Simulation summary

InAs, (110) film, about 11 Å thick
functional: HSE06
electron affinity: 3.93 eV

ordered In$_{0.5}$Al$_{0.5}$N [Cm, monoclinic], (010) surface, 5.0 Å slab
functional: BLYP+D3
electron affinity: 4.00 eV

orthorhombic strontium hydride, (001) surface, 7.2 Å slab
functional: r2SCAN
electron affinity: 1.11 eV

GeSi$_2$ [C2/m, monoclinic], (100) surface, 5.8 Å thick hydrogen-passivated film
functional: LDA
electron affinity: 3.56 eV

lead(II) oxide [P4/nmm, tetragonal], sheet, 1-layer-thick film
functional: r2SCAN+rVV10
electron affinity: 1.73 eV

CuPt-ordered GaP$_{0.5}$As$_{0.5}$, (11$\bar{2}$0) surface, 7.8 Å slab
functional: LDA
electron affinity: 4.34 eV

ZnBi [Pbca, orthorhombic], (010) surface, 7.9 Å slab
functional: LDA
electron affinity: 4.35 eV

hexagonal cadmium telluride, (10$\bar{1}$0) surface, 7.9 Å slab
functional: WC
electron affinity: 3.86 eV
experiment: CdTe (cubic, F-43m): electron affinity 4.28 eV

BiSb$_3$Se$_6$, neutral antisite Bi on the Sb sublattice (site 1 of 3) in a sheet, simulation box of 20 atoms
functional: r2SCAN
electron affinity: 4.76 eV

ordered Mg$_{0.5}$Cd$_{0.5}$I$_2$ [C2/m, monoclinic], sheet, 4-layer
functional: r2SCAN+D4
electron affinity: 3.85 eV

tin carbide [P6$_3$mc, hexagonal], (10$\bar{1}$0) surface, 12.3 Å thick hydrogen-passivated film
functional: r2SCAN
electron affinity: 2.80 eV

SnPb$_3$O$_4$ [I4mm, tetragonal], sheet, 1-layer-thick film
functional: rev-vdW-DF2
remark: doubtful
electron affinity: 2.84 eV

ordered W$_{0.5}$Mo$_{0.5}$S$_2$ [Pmma, orthorhombic], sheet, 1-layer-thick film
functional: HSE06@PBE
electron affinity: 3.62 eV

GaAl2PAs2 [P3m1], (11-20) surface, 7.9 Å film
functional: PBEsol
electron affinity: 4.30 eV

ordered In$_{0.5}$Ga$_{0.5}$S [P6$_3$mc, hexagonal], sheet, 2-layer
functional: HSE06@PBE
remark: doubtful
electron affinity: 4.58 eV

InBP$_2$ [R3m, rhombohedral], (11$\bar{2}$0) surface, 7.3 Å slab
functional: PBEsol
electron affinity: 4.48 eV